Relaxed structures from a DFT study of Ruddlesden-Popper Ba4Hf3O10; (001) film at -2% biaxial strain

They can include metastable forms, forms that only their symmetry keeps from distorting, and reference structures, such as a clean host or a free molecule. Many lattices were held, and may come from another functional. Learned potentials proposed many of the starting structures, and made any amorphous part.

A crystal, started in the Ruddlesden–Popper n = 3 structure (Ba4Hf3O10), relaxed in PBEsol while clamped as a (001) film:
{"group": "Cmce", "cell": {"a": 30.397, "b": 5.762, "c": 5.762}, "sites": [["Ba", "8d", 0.0691, 0, 0], ["Ba", "8d", 0.2044, 0, 0], ["Hf", "4b", 0, 0, 0.5], ["Hf", "8d", 0.1393, 0, 0.5], ["O", "8d", 0.0692, 0, 0.5], ["O", "8d", 0.2081, 0, 0.5], ["O", "8f", 0, 0.2183, 0.7817], ["O", "16g", 0.1386, 0.2281, 0.2281]]}

A crystal, started in the Ruddlesden–Popper n = 3 structure (Ba4Hf3O10), relaxed in r2SCAN+rVV10 while clamped as a (001) film:
{"group": "Cmce", "cell": {"a": 30.462, "b": 5.769, "c": 5.769}, "sites": [["Ba", "8d", 0.069, 0, 0], ["Ba", "8d", 0.2044, 0, 0], ["Hf", "4b", 0, 0, 0.5], ["Hf", "8d", 0.1391, 0, 0.5], ["O", "8d", 0.0692, 0, 0.5], ["O", "8d", 0.2079, 0, 0.5], ["O", "8f", 0, 0.2282, 0.7718], ["O", "16g", 0.1384, 0.239, 0.239]]}

A crystal, started in the Ruddlesden–Popper n = 3 structure (Ba4Hf3O10), relaxed in LDA while clamped as a (001) film:
{"group": "Cmce", "cell": {"a": 30.166, "b": 5.717, "c": 5.717}, "sites": [["Ba", "8d", 0.0692, 0, 0], ["Ba", "8d", 0.2046, 0, 0], ["Hf", "4b", 0, 0, 0.5], ["Hf", "8d", 0.1393, 0, 0.5], ["O", "8d", 0.0692, 0, 0.5], ["O", "8d", 0.2082, 0, 0.5], ["O", "8f", 0, 0.2156, 0.7844], ["O", "16g", 0.1386, 0.2252, 0.2252]]}
